Computed values

| Crystal | Space group | System | Theory | Remark | Result |
|---|---|---|---|---|---|
| rhombohedral Sr3GaRhO6 | #167 | (10-11) surface, terminated by half a layer of Rh over O, from the bulk band edges | r2SCAN | - | ionisation energy 4.3 eV |
| FeSi2 | Cmce | Fe vacancy, site 8f at 0 0.19 0.19, in the growth that favours it most | r2SCAN with HSE06 band edges | further charges may be stable | defect formation energy E^f for a mid-gap Fermi level 2.66 eV |
| AgZnScF6 | P-31c | (10-10) surface, ending in half a plane of Ag2F4 over ZnSc | r2SCAN | - | surface energy γ 0.6 J/m^2 |
| monoclinic C14H10Li2O6 | #14 | (10-3) surface, terminated by H (out of C2H2O) over H (out of C2H2), C (out of C2H2O4), half a layer of C2H2, C, O (out of C2H2O), LiC, C2H2 (out of C2H2O), C4H4O4 (out of C6H6O4), C, C2HO (out of C2H2O) and LiC | r2SCAN+rVV10 | - | surface energy γ 0.2 J/m^2 |
| tetragonal FeGe2 | #140 | neutral Vac_Ge center, Ge-rich regime | r2SCAN | - | ΔEf without atomic relaxation 1.55 eV; net moment change 0.0 μB |
| tetragonal Ga2SiTe | #122 | neutral Vac_Si center, Si-rich regime | r2SCAN+rVV10 | - | net moment change 0.0 μB |
| hexagonal SrSnSi3O9 | #188 | Vac_O center, on the crystallographic 6k site with (x, y, z) = (0.42, 0.29, 0.25) | DD-RSH-CAM | further charges may be stable | (2+/0) CTL above the VBM 4.52 eV; (2+/0) CTL below the CBM 3.78 eV |
| orthorhombic CaTi2O5 | #55 | (111) surface, terminated by Ca over 2 O, from the bulk band edges | HSE06 | - | electron affinity (EA) 3.0 eV |
| WO3 | P212121 | (001) surface, ending in O over WO2 | r2SCAN | - | surface energy γ 0.4 J/m^2 |
| monoclinic Ni2VSn | #12 | (31-1) surface, terminated by Ni2VSn over Ni2VSn | r2SCAN | - | surface energy γ 1.4 J/m^2 |
| wurtzite GaN | P63mc | Al on Ga's site next to Ge on Ga's site | r2SCAN | - | association energy (positive = bound) for (Al_Ga–Ge_Ga)^• from Al_Ga^× + Ge_Ga^• -0.01 eV |
| BaTeS3 | Pnma | (011) surface, ending in half a plane of Te over S | r2SCAN+rVV10 | - | half the trace of the surface stress tensor (tensile positive) 0.6 N/m |
| rhombohedral NaErS2 | #166 | Er_Na center, in the growth limit that most favours this defect | r2SCAN with HSE06 band edges | further charges may be stable | formation energy E_f of the defect with charge +2 for a Fermi level at the top of the valence band -5.23 eV; formation energy E_f of the defect with charge +1 for a Fermi level at the top of the valence band -2.18 eV; formation energy E_f of the defect with charge 0 for a Fermi level at the top of the valence band 1.03 eV |
| triclinic Y6OsI10 | #2 | (001) surface, terminated by I over I and I, from the bulk band edges | HSE06 | - | ionisation energy 4.4 eV |
| rutile TiO2 | - | F_i migration, +1 charge state | HSE06 | At the highest saddle the closed shell isn't the lowest electronic state | barrier to migration in the [1 -1 0] direction 2.92 eV |
| trigonal BaCa2Se3 | #164 | (10-12) surface, terminated by BaCa2Se3 over BaCa2Se3, from the bulk band edges | HSE06 | - | ionisation energy 4.9 eV |
| AgCuZnSnSe4 | I-4 | Cu on Zn's site, in the growth that favours it most | r2SCAN+rVV10 with HSE06 band edges | - | defect formation energy E^f for a mid-gap Fermi level 0.26 eV |
| rhombohedral La6WO12 | #148 | O_i center, in the growth limit that most favours this defect | r2SCAN with HSE06 band edges | - | formation energy E_f of the defect with charge +2 for a Fermi level at the top of the valence band 0.09 eV; formation energy E_f of the defect with charge +1 for a Fermi level at the top of the valence band 1.17 eV; formation energy E_f of the defect with charge 0 for a Fermi level at the top of the valence band 2.02 eV; formation energy E_f of the defect with charge -1 for a Fermi level at the top of the valence band 4.19 eV; formation energy E_f of the defect with charge -2 for a Fermi level at the top of the valence band 5.69 eV |
| tetragonal Sr2Ca2As2O | #139 | (116) surface, terminated by half a layer of Sr2O over As | r2SCAN+rVV10 | - | outward relaxation of surface O atoms relative to the slab center -0.37 angstrom; outward relaxation of surface Sr atoms relative to the slab center -0.20 angstrom |
| orthorhombic BaYCuSe3 | #63 | Y_Ba center, in the growth limit that most favours this defect | r2SCAN+rVV10 with HSE06 band edges | further charges may be stable | formation energy E_f of the defect with charge +1 for a Fermi level at the top of the valence band -0.14 eV; formation energy E_f of the defect with charge 0 for a Fermi level at the top of the valence band 1.60 eV |
| monoclinic Gd3ONSe2 | #12 | (20-1) surface, terminated by O over Gd, from the bulk band edges | r2SCAN | - | electron affinity (EA) 2.9 eV |
| monoclinic Sr2InTaO6 | #14 | Pr_Sr center | r2SCAN with HSE06 band edges | - | no-phonon line energy for hole trapping by the defect in charge state 0 5.08 eV; Franck–Condon shift for hole capture at charge 0 1.00 eV; average phonon energy ⟨ħω⟩ for hole trapping at a defect of charge 0 76 meV; lower-bound Huang-Rhys factor for capture of a hole by the defect with charge 0 13.2; classical activation barrier to radiationless hole capture at a centre of charge 0 4.18 eV; emission maximum assuming radiative hole capture by a center of charge 0 4.08 eV |
| triclinic Ba2MoO5 | #1 | (001) surface, terminated by O over MoO and, on the other side, terminated by O over Ba, O and Ba | r2SCAN | - | mean surface excess energy per unit area 0.50 J/m^2; energy of filled surface states above the top of the valence band 1.02 eV; mean tensile surface stress averaged over in-plane directions 0.2 N/m |
| orthorhombic SrLuCuS3 | #63 | Vac_S center, at (0, 0.37, 0.56), Wyckoff 8f | HSE06 | further charges may be stable | (2+/+) CTL above the VBM 1.09 eV; (2+/+) CTL below the CBM 1.18 eV; (+/0) CTL above the VBM 1.40 eV; donor ionization energy (+/0) 0.87 eV |